r²SCAN gives Ni₃Fe₂ (C2/m) a bulk modulus of 199 GPa.
r²SCAN predicts that Sc2Co3Be (R-3m) has a bulk modulus of 125 GPa.
r2SCAN+rVV10 predicts that K2BeGeTe4 (I-42m) has a bulk modulus of 24 GPa.
r2SCAN+U gives FeNa₂KO₃ (Pnma) a bulk modulus of 61 GPa.
r²SCAN predicts that La2Pd6B (R-3m) has a bulk modulus of 124 GPa.
r2SCAN+rVV10 gives HgMgTeSe (R3m) a bulk modulus of 44 GPa.
r²SCAN predicts that Y2Cu2Pb (P4/mbm) has a bulk modulus of 75 GPa.
r²SCAN predicts that K2NiF4-type RuSr₂O₄ has a bulk modulus of 147 GPa.
r²SCAN predicts that TbRhAs (Pnma) has a bulk modulus of 137 GPa.
r²SCAN gives CaCuSi2 (P21/m) a bulk modulus of 85 GPa.
PBEsol gives TiNiSi-type SnPtLa a bulk modulus of 104 GPa.
r²SCAN predicts that FeCuSr₂O₃S (P4/nmm) has a bulk modulus of 101 GPa.
r²SCAN predicts that Sn₁₅Zn₁₆IrAs₂₄N₈ (P1) has a bulk modulus of 76 GPa.
r²SCAN predicts that FePd6Au (P4/mmm) has a bulk modulus of 180 GPa.
r²SCAN predicts that CuMg31O32 (P4/mmm) has a bulk modulus of 162 GPa.
r²SCAN predicts that Pd₂La₂O₇ (Fd3̄m) has a bulk modulus of 178 GPa.
r2SCAN+rVV10 predicts that CaScBi (I4/mmm) has a bulk modulus of 49 GPa.
r2SCAN+rVV10 predicts that ScCd₂AgSe₂S₂ (Cm) has a bulk modulus of 35 GPa.
r²SCAN predicts that Cu2GaO2(BO3) (P21/c) has a bulk modulus of 153 GPa.
r2SCAN+rVV10 gives TiGe (Pnma) a bulk modulus of 140 GPa.
r2SCAN+rVV10 gives ordered CdTe₀.₅S₀.₅ (R3m) a bulk modulus of 50 GPa.
r²SCAN gives Zr5BN4 (R-3m) a bulk modulus of 237 GPa.
r²SCAN predicts that Nb₈HfLu₇C₁₆ (P1̄) has a bulk modulus of 228 GPa.
r²SCAN predicts that Y₃Gd₅O₁₂ (C2/c) has a bulk modulus of 144 GPa.
r²SCAN gives Hf9W4Co (P63/mmc) a bulk modulus of 154 GPa.
r²SCAN gives InCu₅Y₁₂ (Immm) a bulk modulus of 56 GPa.
r²SCAN predicts that Al₂MnCr₃ (P4mm) (nonmagnetic calculation) has a bulk modulus of 207 GPa.
r²SCAN predicts that Hf₂LaN₃ (P3̄m1) has a bulk modulus of 204 GPa.
r²SCAN predicts that Ca2Hf7O16 (R-3) has a bulk modulus of 195 GPa.
r²SCAN predicts that rock-salt TaC (Fm-3m) has a bulk modulus of 341 GPa. As measured, it has a bulk modulus of 330 GPa (298 K, isothermal).
r2SCAN+rVV10 gives MoMg₃O₆ (R3) a bulk modulus of 155 GPa.
r2SCAN+rVV10 gives AlY₃Se₆ (Cmc2₁) a bulk modulus of 60 GPa.